According to DFT-PBEsol, the PtKF$_{6}$(11$\bar{2}$0) surface (space group R$\bar{3}$m, No. 166) (slab thickness = 3.8 Å) has a calculated electronic band gap of 0.00 eV.
At the DFT-PBEsol level, the AuPt(100) surface (space group P4/nmm, No. 129) (slab thickness = 11.2 Å) shows a calculated electronic band gap of 0.00 eV. Measurements on bulk Au0.5Pt0.5 (alloy) find a band gap of 0 eV (metallic, no gap).